Relaxed structures from a DFT study of interstitial H next to interstitial H in Y2O3 (Ia-3)

They can include metastable forms, forms that only their symmetry keeps from distorting, and reference structures, such as a clean host or a free molecule. Many lattices were held, and may come from another functional. Learned potentials proposed many of the starting structures, and made any amorphous part.

A supercell with the defect (2 H, 96 O and 64 Y atoms, charge +1, net moment 1 μB), relaxed in HSE06:
162
Lattice="0 -10.6089 -10.6089 -10.6089 10.6089 0 10.6089 0 -10.6089" pbc="T T T"
O 6.797 -6.692 -20.17
O 9.56 -9.117 -19.839
O 1.381 -1.044 -19.728
Y 7.612 -5.304 -18.566
Y -2.309 0 -18.572
Y 5.307 -2.652 -18.222
Y -0.001 2.655 -18.22
O 9.229 -6.347 -17.402
O 3.925 -4.26 -17.409
O 1.381 1.048 -17.407
O 6.347 -6.801 -17.297
O 1.042 -3.816 -17.298
O -1.046 -1.485 -17.297
O 6.797 -3.925 -16.959
O 3.82 -1.379 -16.96
O -1.496 1.383 -16.966
Y 7.959 -7.606 -15.914
Y 5.307 -5.303 -15.918
Y 10.607 -5.306 -15.914
Y 2.656 -2.996 -15.926
Y -2.63 -2.285 -15.889
Y -5.3 0.019 -15.896
Y -0.001 0.009 -15.924
Y 2.649 2.306 -15.921
O 3.816 -6.683 -14.869
O -1.488 -3.922 -14.869
O 9.124 -3.92 -14.87
O 1.484 -1.381 -14.878
O -3.818 1.383 -14.869
O 4.258 -3.812 -14.534
O -4.266 -1.484 -14.529
O 6.36 -1.487 -14.538
O 1.041 1.498 -14.54
O -1.045 3.82 -14.534
O 3.925 -9.559 -14.422
O 6.685 -6.343 -14.424
O 1.383 -4.269 -14.447
O -1.385 -1.033 -14.427
O 3.926 1.045 -14.428
Y 5.309 -7.95 -13.607
Y -0.007 -2.653 -13.627
Y -2.306 -5.306 -13.26
Y 3.008 -5.303 -13.263
Y -3.001 0.007 -13.251
Y 2.293 0.018 -13.285
Y 7.626 0.002 -13.282
Y -2.304 5.311 -13.264
Y 0.001 -7.96 -12.921
Y -5.303 -2.652 -12.905
Y 5.309 -2.646 -12.93
Y -0.003 2.662 -12.915
O 1.388 -6.368 -12.106
O -3.923 -4.263 -12.094
O 6.69 -4.247 -12.095
H 1.355 -3.97 -12.141
O -6.683 -1.044 -12.096
O 3.899 -1.045 -12.107
O -1.38 1.053 -12.091
O 1.38 4.263 -12.088
O 4.264 -6.785 -11.988
O -1.061 -3.808 -11.993
O 0.997 -1.448 -12.018
O -4.258 1.498 -11.987
O 6.361 1.509 -12.009
O 4.258 3.8 -11.984
O -1.044 6.804 -11.989
O 1.492 -9.228 -11.656
O -1.484 -6.683 -11.657
O 6.773 -1.363 -11.652
O 1.491 1.389 -11.659
O -1.492 3.931 -11.655
O 3.85 -3.914 -11.644
O -3.811 -1.376 -11.647
Y 2.54 -2.351 -10.722
Y 5.315 0.092 -10.705
Y 2.655 -7.613 -10.606
Y 0.001 -5.307 -10.612
Y -2.653 -2.994 -10.602
Y -7.955 -2.304 -10.606
Y -10.602 0.002 -10.61
Y -5.304 0.003 -10.606
Y -0.004 0.027 -10.607
Y -2.652 2.313 -10.608
Y 7.976 2.314 -10.608
Y 2.643 2.999 -10.608
Y -5.299 5.29 -10.617
Y -0.005 5.308 -10.608
Y 5.308 5.299 -10.607
Y -2.643 7.624 -10.618
H 5.03 -2.381 -9.731
O 1.486 -3.929 -9.554
O -1.466 -1.373 -9.56
O 3.802 1.32 -9.558
O -6.791 1.384 -9.563
O -3.806 3.949 -9.557
O 1.483 6.684 -9.564
O -1.488 9.234 -9.57
O 4.415 -1.702 -9.364
O 1.049 -6.792 -9.23
O -4.258 -3.819 -9.229
O -6.347 -1.488 -9.229
O 1.452 -1.066 -9.152
O -1.041 1.498 -9.226
O 1.04 3.816 -9.228
O -4.331 6.879 -9.234
O -1.375 -4.254 -9.117
O 6.671 1.032 -9.146
O -3.919 1.056 -9.118
O 3.924 4.234 -9.116
O -6.678 4.264 -9.12
O -1.407 6.359 -9.124
Y 0.006 -2.654 -8.302
Y 5.31 2.649 -8.3
Y -5.304 2.653 -8.3
Y 0 7.961 -8.306
Y 2.31 -5.312 -7.952
Y -7.607 0.001 -7.959
Y -2.302 0.003 -7.956
Y -2.997 5.301 -7.95
Y 2.305 5.304 -7.959
Y 2.959 0.035 -7.916
Y -0.007 2.664 -7.61
Y -5.259 7.905 -7.443
O -3.918 -1.045 -6.799
O 1.388 1.039 -6.808
O -1.389 4.267 -6.806
O -6.681 6.325 -6.753
O -3.918 9.568 -6.765
O 1.051 -3.815 -6.684
O -1.033 -1.485 -6.688
O -6.346 1.493 -6.685
O 4.248 1.489 -6.682
O -4.258 3.817 -6.68
O 3.814 -1.386 -6.402
O -9.118 3.925 -6.351
O 1.483 3.922 -6.351
O -1.48 1.384 -6.349
O -3.801 6.674 -6.318
Y -2.647 -2.308 -5.313
Y -5.301 0 -5.313
Y -0.003 -0.001 -5.298
Y 2.652 2.32 -5.29
Y -2.65 2.996 -5.304
Y -5.31 5.275 -5.273
Y -0.006 5.304 -5.314
Y -7.969 7.598 -5.291
O 1.499 -1.378 -4.266
O -3.81 1.378 -4.264
O -6.798 3.921 -4.251
O 1.047 1.491 -3.931
O -1.045 3.816 -3.931
O -6.347 6.795 -3.917
O -1.373 -1.042 -3.819
O -3.922 4.251 -3.807
O -9.226 6.349 -3.812
Y 0.004 -2.652 -2.999
Y -5.31 2.656 -3.012
Y 2.308 0 -2.648
Y -7.611 5.305 -2.639
O -1.378 1.045 -1.493
O -9.562 9.122 -1.382
O -6.792 6.679 -1.036
